First-principles data

[PET-OMat-S (machine-learned potential)] Sc4Ni2ZnGa in R-3m, No. 166, (10-10) surface, film thickness 6.6 Å: surface energy σ = 1.32 J/m^2
[PET-OMAD-S (machine-learned potential)] CuPtCo2O4 in P2/m, No. 10: excess enthalpy over a mechanical mixture of R-3m PtCoO2 and R-3m CuCoO2 = 9.531 meV/atom
[r2SCAN] chalcopyrite MgSnSb2: electron band mass = 0.07 m_0
[HSE06] Ca8Zn3CdSi4 in Pm-3m, No. 221: theoretical bandgap = 0.00 eV
[PBEsol] PtAlIn3Ga in I212121, No. 24: polycrystalline longitudinal sound velocity = 3.589 km s⁻¹, polycrystalline transverse sound velocity = 1.700 km s⁻¹, Debye temperature from elastic constants = 204.9 K
[PBEsol] Co3CuAl3 in R3m, Hg substituting for Al (next to 6 Al and 6 Co), 8.33% Hg: length of lattice vector a = 2.671 Å, unit-cell parameter c = 42.56 Å, average distance from the dopant site to its 12 nearest neighbors = 2.636 Å, relative change in volume per atom = 1.920 %
[vdW-DF3-opt1] CuBiS2 in Fdd2, (100) surface, 9.5 Å film: VBM depth below vacuum = 4.67 eV
[HSE06] CsRbPdSe2 in Imm2, No. 44, (100) surface, film thickness 7.6 Å: VBM depth below vacuum = 2.88 eV
[PET-OMat-S (machine-learned potential)] LaFeSi3 in I4mm, No. 107 (remark: without LO-TO splitting): ω_max(Γ) = 382 cm⁻¹
[PBEsol+DMFT] Co2Pd3 in R-3m: largest screened d-shell local moment in the paramagnetic phase = 1.496 μ_B, largest instantaneous d-shell moment m_inst = 1.902 μ_B
[TM] HfMoN2 in P-6m2, W substituting for Hf, 12.5% W: mean density of states in a window of roughly ±0.4 eV centred on E_F = 0.435 states/eV per atom
[rev-vdW-DF2] PdSeS in P3m1, No. 156, sheet, 2-layer slab: mean density of states in a window of roughly ±0.2 eV centred on E_F = 0.383 states/eV per atom
[MACE-MPA-0 (machine-learned potential)] In3AlN2P2 in P3m1, No. 156, neutral P vacancy (V_{P}) (next to 3 Al and 1 In), 32-atom supercell, referenced to the pure elements: energy of formation = 3.14 eV
[PET-OMat-S (machine-learned potential)] KBaSb in P63/mmc, (11-20) surface, 6.0 Å film: surface energy σ = 0.33 J/m^2
[mBEEF] YAu2Ga2 in I4/mmm, No. 139, substitutional Zn impurity at the Ga site (Zn_{Ga}), sublattice concentration 1/10 (remark: doubtful: it includes the strain energy of another functional's geometry): substitution energy = 0.30 eV
[PET-OMAD-S (machine-learned potential)] Nb3Al2C in P4132, Ga substituting for Al, 1 in 8: substitution energy = 0.00 eV